{"formula": "bare hexagonal La2O3(0001) surface", "case": "surface O atom (bonded to 3 La, and to Mo of the adsorbate; 0.1 Å below the adsorbate-free surface's top heavy atom) beside the adsorbed product of the step MoO2Cl2 → MoO2Cl* + Cl*, surface coverage 0.83 nm⁻²", "xc": "r²SCAN+rVV10", "remark": "the product may have lower forms", "O-La bond length (min) [Å]": 2.35, "d_max(O–La) [Å]": 2.36, "O–Mo(ads) bond length [Å]": 2.22}